Ta (110) on top of Ca-terminated CaZrO3 (010) | r2SCAN+rVV10 | interface spacing 2.35 Å
Co (0001) on top of CaO (001) | r2SCAN+rVV10 | interface spacing 2.52 Å
Pt (111) on top of ZnO (10−10) | r2SCAN+rVV10 | interface spacing 2.16 Å
Fe (110) on top of ZnGa2O4 (001) | r2SCAN+rVV10 | interface spacing 1.61 Å
V (110) on top of MgTiO3 (10−14) | r2SCAN+rVV10 | interface spacing 1.20 Å
K (110) on top of LiF (110) | r2SCAN+rVV10 | interface spacing 2.47 Å
Ni (001) on top of polar orthorhombic hafnia-type ZrO2 (210) | r2SCAN+rVV10 | interface spacing 1.48 Å
Rh(001) on SrO-ended SrTiO3(001) (cubic perovskite structure) | r2SCAN+rVV10 | interface spacing 2.34 Å
V (110) on top of CaZrO3 (001) | r2SCAN+rVV10 | interface spacing 1.30 Å
Ir (001) on top of YAlO3 (100) | r2SCAN+rVV10 | interface spacing 1.90 Å
AgMg (110) on top of polar orthorhombic hafnia-type ZrO2 (210) | r2SCAN+rVV10 | interface spacing 1.65 Å
Fe (110) on top of Hf-terminated SrHfO3 (101) | r2SCAN+rVV10 | interface spacing 2.10 Å
Au(001) on BaO-ended BaZrO3(001) (cubic perovskite structure) | r2SCAN+rVV10 | interface spacing 2.67 Å
Mo(110) on ZnO(11−20) (wurtzite structure) | r2SCAN+rVV10 | interface spacing 1.33 Å
Pt (001) on top of Sr2TiO4 (001) | r2SCAN+rVV10 | interface spacing 2.45 Å
Ir(001) on LiTaO3(11−20) (lithium niobate structure) | r2SCAN+rVV10 | interface spacing 1.53 Å
Cr (110) on top of LiTaO3 (10−10) | r2SCAN+rVV10 | interface spacing 1.53 Å
Co (0001) on top of Sr-terminated SrZrO3 (101) | r2SCAN+rVV10 | interface spacing 2.52 Å